Calculated properties

| crystal | space group | case | method | result |
|---|---|---|---|---|
| WMo | R-3m | at 3 GPa | PBEsol | cell volume per atom 16 Å³ per atom |
| K2PbSnO3 | C2 | +2% biaxial strain in the (001) plane | PBEsol | a 11.98 Å; b-axis lattice constant 8.521 Å; c-axis length 8.387 Å; ρ 4.989 g/cm^3; average nearest-neighbor distance ⟨dNN⟩ 2.303 Å; shortest K–neighbor distance in the first coordination shell 2.805 Å |